First-principles data

formula & space group & system & method & result \\
\hline
NaInSnBr$_{4}$ (sodium indium tin bromide) & P2$_{1}$/m & 119Sn Mössbauer resonance & r2SCAN+rVV10 & tin isomer shift referenced to SnO$_{2}$ or CaSnO$_{3}$ 3.79 mm/s; ΔE$_{Q}$(Sn) 0.99 mm/s; EFG tensor eigenvalue V$_{zz}$ for Sn -11.9 ×10²¹ V/m²; (V$_{xx}$ − V$_{yy}$)/V$_{zz}$ at the Sn site 0.19 \\
Ag2CdSnSe2S2 & Fmm2 & 119Sn Mössbauer spectrum & r2SCAN+rVV10 & tin isomer shift referenced to SnO$_{2}$ or CaSnO$_{3}$ 1.55 mm/s; ΔE$_{Q}$(Sn) 0.09 mm/s; EFG tensor eigenvalue V$_{zz}$ for Sn -1.10 ×10²¹ V/m²; (V$_{xx}$ − V$_{yy}$)/V$_{zz}$ at the Sn site 0.06 \\
Ba$_{2}$Pt$_{4}$SnBi$_{3}$ intermetallic & P$\bar{4}$m2 & 119Sn Mössbauer resonance & r2SCAN+rVV10 & tin isomer shift referenced to SnO$_{2}$ or CaSnO$_{3}$ 1.93 mm/s; ΔE$_{Q}$(Sn) 0.86 mm/s; EFG tensor eigenvalue V$_{zz}$ for Sn -10.4 ×10²¹ V/m²; (V$_{xx}$ − V$_{yy}$)/V$_{zz}$ at the Sn site 0.00 \\
CsGaSn$_{2}$F$_{8}$ (cesium gallium tin fluoride) & P$\bar{1}$ & 119Sn Mössbauer resonance & r²SCAN & tin isomer shift referenced to SnO$_{2}$ or CaSnO$_{3}$ 3.32 mm/s; ΔE$_{Q}$(Sn) 2.07 mm/s; EFG tensor eigenvalue V$_{zz}$ for Sn -24.6 ×10²¹ V/m²; (V$_{xx}$ − V$_{yy}$)/V$_{zz}$ at the Sn site 0.29 \\
half-Heusler ZrNiSn & F-43m & 119Sn Mössbauer spectrum & r²SCAN & tin isomer shift referenced to SnO$_{2}$ or CaSnO$_{3}$ 1.52 mm/s; ΔE$_{Q}$(Sn) 0.00 mm/s \\
Ir$_{3}$Sn$_{2}$Ge$_{2}$ (iridium tin germanide) & C2/m & 119Sn Mössbauer resonance & r²SCAN & tin isomer shift referenced to SnO$_{2}$ or CaSnO$_{3}$ 1.79 mm/s; ΔE$_{Q}$(Sn) -1.39 mm/s; EFG tensor eigenvalue V$_{zz}$ for Sn 15.6 ×10²¹ V/m²; (V$_{xx}$ − V$_{yy}$)/V$_{zz}$ at the Sn site 0.68 \\
ScPt$_{9}$Sn$_{2}$ intermetallic & P4/mmm & 119Sn Mössbauer resonance & r²SCAN & tin isomer shift referenced to SnO$_{2}$ or CaSnO$_{3}$ 1.44 mm/s; ΔE$_{Q}$(Sn) -0.09 mm/s; EFG tensor eigenvalue V$_{zz}$ for Sn 1.06 ×10²¹ V/m²; (V$_{xx}$ − V$_{yy}$)/V$_{zz}$ at the Sn site 0.00 \\
In$_{5}$SnBi intermetallic & P4/mmm & 119Sn Mössbauer resonance & r²SCAN & tin isomer shift referenced to SnO$_{2}$ or CaSnO$_{3}$ 2.83 mm/s; ΔE$_{Q}$(Sn) -0.44 mm/s; EFG tensor eigenvalue V$_{zz}$ for Sn 5.35 ×10²¹ V/m²; (V$_{xx}$ − V$_{yy}$)/V$_{zz}$ at the Sn site 0.00 \\